rev-vdW-DF2//r²SCAN+rVV10 run on W(110) (clean surface), reaction Hf(NMe2)4 → C8H23HfN4* + H* (by C-H scission; Hf(NMe2)4 = tetrakis(dimethylamido)hafnium) at a full inhibitor layer of benzenethiol (bound by PhSH → C6H5* + S* + ½ H2; 2.0 per nm²), less one molecule per cell,, 1.48 nm² supercell (remark: not checked against measurements) finished: transition-state energy relative to the separated reactants = -0.81 eV, energy barrier with respect to the adsorbed state = 0.51 eV, shift of the transition-state energy by the inhibitor, inhibited less uninhibited surface, each at its best site = 2.23 eV, adsorbed-product state energy with respect to the isolated reactants = -1.82 eV
rev-vdW-DF2//r²SCAN+rVV10 run on a-SiO2 with a surface OH coverage of 4.1 per nm², reaction [C6H4N3]* + HfCp(NMe2)3 → NMe2* + [C6H4N3]Hf(C5H5)(NMe2)2 (HfCp(NMe2)3 = (cyclopentadienyl)tris(dimethylamido)hafnium) at a full inhibitor layer of benzotriazole (bound by benzotriazole + OH* → C6H4N3* + H2O; 2.1 per nm²), less one molecule per cell,, 1.45 nm² supercell (remark: not checked against measurements; an unconfirmed saddle; one patch of a glass that a learned potential made; the reference layer relaxed to a lower form; the slab has a lower form) finished: transition-state energy relative to the separated reactants = -0.04 eV, energy barrier with respect to the adsorbed state = 0.83 eV
optB88-vdW//r²SCAN+rVV10 run on bare Ru(0001), reaction HfI4 → HfI3* + I* at a full inhibitor layer of acetic acid (bound by AcOH → C2H3O2* + ½ H2; 7.6 per nm²), less one molecule per cell,, 1.57 nm² cell (remark: not checked against measurements; from a constrained structure, not a true saddle; the top may be a constrained point on the way into the layer) finished: transition-state energy relative to the separated reactants = 0.15 eV, shift of the transition-state energy by the inhibitor, inhibited less uninhibited surface, each at its best site = 4.78 eV
ωB97M-V//r²SCAN+rVV10 run on a-HfO2 with a surface OH coverage of 6.7 per nm², reaction O-H* + ZrCl4 → O-ZrCl3* + HCl, 1.19 nm² supercell (remark: r2SCAN+rVV10 missed its lab check on barriers; one patch of a glass that a learned potential made) finished: transition-state energy relative to the separated reactants = -1.66 eV
ωB97M-V//r²SCAN+rVV10 run on non-crystalline Si3N4 with 4.3 surface NH2 and 4.3 surface NH per square nanometer, reaction N-[C3H7Cl2Si]* + Ru(EtCp)2 → N-Ru(EtCp)* + [C3H7Cl2Si]EtCp (Ru(EtCp)2 = bis(ethylcyclopentadienyl)ruthenium) at a full inhibitor layer of trichloro(propyl)silane (bound by Si(nPr)Cl3 + H* → SiC3H7Cl2* + HCl; 2.6 per nm²), less one molecule per cell,, 1.16 nm² supercell (remark: not checked against measurements; a spectator ligand has slipped on or left its metal; from a constrained structure, not a true saddle; its edge-sharing tetrahedra may be unusually reactive; one patch of a glass that a learned potential made; the slab has a lower form) finished: transition-state energy relative to the separated reactants = 3.30 eV, energy barrier with respect to the adsorbed state = 4.19 eV
rev-vdW-DF2//r²SCAN+rVV10 run on Cu(111) (clean surface), reaction Hf(NMe2)4 → C8H23HfN4* + H* (by C-H scission; Hf(NMe2)4 = tetrakis(dimethylamido)hafnium) at a full inhibitor layer of diethyl sulfide (bound by Et2S → C4H9S* + ½ H2; 2.7 per nm²), less one molecule per cell,, 1.48 nm² supercell (remark: not checked against measurements) finished: transition-state energy relative to the separated reactants = 0.30 eV, energy barrier with respect to the adsorbed state = 1.15 eV, adsorbed-product state energy with respect to the isolated reactants = -0.14 eV
ωB97M-V//r²SCAN+rVV10 run on amorphous TiO2 with 4.1 OH per nm², reaction O-[C3H9Si]* + MoO2Cl2 → O-MoOCl2(O[C3H9Si])* at a full inhibitor layer of (dimethylamino)trimethylsilane (bound by SiMe3(NMe2) + H* → SiC3H9* + C2H7N; 3.4 per nm²), less one molecule per cell,, 1.46 nm² cell (remark: not checked against measurements; one patch of a glass that a learned potential made) finished: transition-state energy relative to the separated reactants = 0.92 eV, energy barrier with respect to the adsorbed state = 1.82 eV, adsorbed-product state energy with respect to the isolated reactants = -0.83 eV
rev-vdW-DF2//r²SCAN+rVV10 run on clean (100)-oriented TiN surface, reaction Mo(NMe2)4 → C8H23MoN4* + H* (by C-H scission, on the surface's metal atoms; Mo(NMe2)4 = tetrakis(dimethylamido)molybdenum) at a full inhibitor layer of acetylacetone (enol) (bound by Hacac → C5H7O2* + ½ H2; 3.4 per nm²), 1.78 nm² supercell (remark: not checked against measurements; from a constrained structure, not a true saddle; its electronic state is in doubt) finished: transition-state energy relative to the separated reactants = 3.15 eV, energy barrier with respect to the adsorbed state = 3.64 eV, shift of the transition-state energy by the inhibitor, inhibited less uninhibited surface, each at its best site = 5.59 eV